Calculated properties

optB88-vdW gives a Bi dopant on a Se site in AgInSe2 (silver indium selenide) in No. 166 (dopant: Bi, 3.85%) a density of states within about 0.4 eV of the Fermi level of 0.320 states/eV per atom.
HSE predicts that a Pb dopant on a Pd site in Pd2TeSe6 in No. 162 (1 out of 6) has a density of states within about 0.4 eV of the Fermi level of 0.309 states/eV per atom.